First-principles data

gas-phase DEA reaction CrO2Br2 + e⁻ → CrO2Br⁻ + Br
functional: CCSD(T)//ωB97X-D3(BJ)
remark: not checked against measurements; some of this molecule's thresholds have a large triples correction
E_th (thermochemical, 0 K): -0.65 eV